Simulation summary

According to DFT-PBE, MoTaN2 in P-3m1 has an average DOS within approximately ±0.2 eV of the Fermi level of 0.388 states/eV per atom and a Fermi velocity averaged over the Fermi surface of 6.210 10⁵ m/s.

According to DFT-PBEsol, the ZnCo2Ge (110) surface in Fm-3m (8.0 Å film) has an average DOS within approximately ±0.2 eV of the Fermi level of 0.829 states/eV per atom.

At the DFT (LDA) level, Al5Co2 in C2/m shows an average DOS within approximately ±0.2 eV of the Fermi level of 0.409 states/eV per atom.

According to revPBE, a (110) film of HfRu (about 11 Å thick, with Nb for the outermost Hf) has an average DOS within approximately ±0.2 eV of the Fermi level of 0.567 states/eV per atom.

According to rev-vdW-DF2, the γ-CuTi-type AgZr (001) surface (6.5 Å film) has an average DOS within approximately ±0.2 eV of the Fermi level of 2.112 states/eV per atom.

According to AM05, tetragonal WSi2 has an average DOS within approximately ±0.2 eV of the Fermi level of 0.087 states/eV per atom.

At the DFT-PBEsol level, the PtTiSi2 (100) surface in Pmn2_1 (8.0 Å film) shows an average DOS within approximately ±0.2 eV of the Fermi level of 0.515 states/eV per atom.

According to SCC-DFTB (tight binding), the (001) surface of β-tin Si in I41/amd (22.4 Å film) has an average DOS within approximately ±0.2 eV of the Fermi level of 0.393 states/eV per atom.